Computed values

| Compound | Case | Functional | Remark | Segregation energy ΔE_seg from a bulk Ir substitutional site (negative if bound) [eV] |
|---|---|---|---|---|
| Mg solute at the Σ9(114)[1-10] STGB in fcc Ir | solute on the Ir site 1.8 Å away from the interface plane, boundary area of 1.25 nm² per solute atom | r2SCAN | this method missed its lab check | -0.23 |
| O segregant at the N-terminated Ir(111)/TiN(111) coincidence interface | most stable interstitial site that displaces no host atom, one solute atom per 1.02 nm², matched at 16:13 surface cells, rotated by 13.9°, TiN strained by 0.8% and 0.8% | r2SCAN | not checked against measurements; an idealized interface, with no sites tried inside the TiN | -2.24 |